DFT results

r²SCAN+U gives CoCrO4 (Cmcm, #63) a maximum local magnetic moment of 2.58 μB, a volume magnetization μ_0M of 0.00 T and an energy of the lowest non-ferromagnetic order relative to the ferromagnetic state of -6 meV per magnetic atom.
DFT-PBEsol gives Hf4BN2(001) (Cmcm, #63) a surface energy γ of 2.39 J m⁻².
DFT (r2SCAN) gives MgNb2O6 (P21/c) a calculated density of 4.91 g cm⁻³, a decomposition energy ΔE_d (compound minus competing phases) of 28 meV/atom and a cohesive energy E_c of 6.48 eV atom⁻¹. In the lab, MgNb2O6 (columbite, Pbcn) shows a density of 5.04 g/cm³.
DFT (r2SCAN) gives the dilute limit of V doping in Ti35V (P-6m2, #187) an impurity solution enthalpy of 0.46 eV, an E_sol(dopant) at the solubility limit of 0.46 eV, a volume change per dopant atom of -2.2 Å^3 and a vacancy–solute binding energy E_b of 0.16 eV.
DFT (r2SCAN) gives Cs2NiAs2 (Cmcm, #63) a mean atomic volume of 32.4 Å³/atom.
DFT (r2SCAN) gives layered antiperovskite Li7O2Br3 (I4/mmm, #139) an enthalpy of formation of -1.84 eV atom⁻¹.
HSE06 with spin-orbit coupling where it matters, at 300 K gives Sn3WO6 (R-3, #148) (carriers: electrons) a conduction-band DOS effective mass from HSE06 of 1.78 m₀.
DFT (r2SCAN) gives InNbO4 (C2/m) a net magnetic moment μ of 0.00 μB/atom.
DFT (r2SCAN) predicts that ScPt2In2 (Pmmn, #59) has a mean atomic volume of 20.2 Å³/atom.
DFT (r2SCAN) gives HfWSi(11-21) (P-62m, #189) a surface energy γ of 2.41 J m⁻².
DFT (r2SCAN) predicts that the (11-20) surface of Mn4Co3 (R-3) (remark: on (11−20), next to Co and Mn) has an E_FS(H2O dissociation, adjacent fragments, r²SCAN) of -2.00 eV.
DFT (r2SCAN) gives SrLa2Ta2N6 (I4/mmm) a net magnetic moment μ of 0.00 μB/atom.